Calculated properties

Within DFT-PBEsol, cubic AlCoIrV (F-43m) is found to have an elastic constant C12 of 201.3 GPa, an elastic constant C44 of 138.8 GPa, a largest spin moment on one atom of 1.312 μB, a Poisson's ratio (Hill average) of 0.327, a longitudinal speed of sound in a polycrystal of 5.761 km/s and a transverse speed of sound in a polycrystal of 2.924 km/s.
cubic AsCrMnRu (F-43m) was studied in DFT-PBEsol (remark: doubtful), where its elastic constant C12 equals 160.1 GPa, its elastic constant C44 equals 82.19 GPa, its largest spin moment on one atom equals 2.758 μB, its Poisson's ratio (Hill average) equals 0.333, its longitudinal speed of sound in a polycrystal equals 5.808 km/s and its transverse speed of sound in a polycrystal equals 2.907 km/s.
Within DFT-PBEsol, tetragonal CoCuPt (I4mm) is found to have an elastic constant C12 of 114.5 GPa, an elastic constant C13 of 183.3 GPa, an elastic constant C33 of 250.0 GPa, an elastic constant C44 of 131.4 GPa, a largest spin moment on one atom of 1.806 μB and a Poisson's ratio (Hill average) of 0.308.
Within DFT-PBEsol, LiMgPdSn-type CoCrFeGe is found to have an elastic constant C12 of 228.4 GPa, an elastic constant C44 of 138.9 GPa, a largest spin moment on one atom of 1.659 μB and a Poisson's ratio (Hill average) of 0.375.